In4BAs4Sb (R3m), at 3 GPa / r2SCAN+SOC (remark: doubtful) / near-Fermi-level density of states (DOS, window half-width ≈ 0.2 eV): 0.076 states/eV per atom
Sc2O2S (Immm) / OFR2 / reciprocal of the direction-averaged inverse hole effective mass: 1.655 m0
O2Sr (P42/mnm) / BEEF-vdW / relative energy vs. the C2/c polymorph: 93.21 meV/atom
Ga2Li2Se3Te (C2) / hybrid DFT (HSE06) / cell volume per atom: 24.9 Å³ per atom
HgSe2Ti (R3m) / DFT (PBEsol) (remark: without LO-TO splitting) / highest optical phonon frequency at Γ: 309 cm-1
AlBP2 (P-4m2), lattice parameters set to AlBAs2 values / DFT (PBEsol) / lowest zone-center optical phonon frequency (negative if imaginary): 124.2 cm-1
Bi2CsK5 (P3m1) / PET-MAD-S 1.6 (machine-learned potential) / B0: 11 GPa
CMgScSnTi (Pmmm) / hybrid DFT (HSE06) / lowest zone-center optical phonon frequency (negative if imaginary): 126.5 cm-1
CdHg2MgS4 (I-42m) / hybrid DFT (HSE06) (remark: without LO-TO splitting) / highest optical phonon frequency at Γ: 331 cm-1
AgAlSnTe4 (I-4) / r2SCAN+D3(BJ)-ATM+SOC / calculated band gap: 0.61 eV
Ca3S4Te2Zn3 (P3m1) / DFT (PBEsol) / E_f: -1.00 eV per atom
Cr3Ta4 (P6/mmm), ε_[0001] = +3.6%, uniaxial / DFT (r2SCAN) / strain averaged over the two transverse directions: -0.803 %